the first transition state in the aqueous cleavage of the Si-H bond of SiH2(CH3)-H (a cluster model of hydrogen-rich SiC or SiCO) by OH⁻ (3 further explicit waters, etchant at 1 mol/L, associative path; at this point: Si-O forms) was studied in ωB97M-V/SMD//B3LYP-D4, where its bond order (Wiberg) of the Si–H linkage to the departing fragment equals 0.93, its net atomic charge of the silicon centre from intrinsic atomic orbitals equals 0.82 e, its IAO atomic charge on the departing H atom equals -0.18 e and its Wiberg index of the developing Si···O bond equals 0.17.
An O atom (bonded to 1 In and 2 Ga; 3.69 Å from the defect) at interstitial H (charge -1; as a hydroxyl; nearest metals In at 2.6 Å, In at 2.8 Å, In at 2.8 Å, In at 2.8 Å and Ga at 2.8 Å) in In-Ga-O in the amorphous phase (In:Ga at. ratio 2:1) was studied in r2SCAN (remark: not checked against measurements; a learned potential made the glass; metals trap two of the electrons, and in HSE06 such forms are almost never as stable as charge +1; includes a lasting rearrangement of the glass; without the cell's charged background, about 0.2 eV higher per unit of positive charge; with the core hole its sign may differ), where its initial-state contribution to the O 1s binding energy shift from the average over O atoms in the defect-free film equals 0.30 eV and its initial-state O 1s core-level shift (CLS) from the same atom's binding energy in the pristine structure equals 0.10 eV.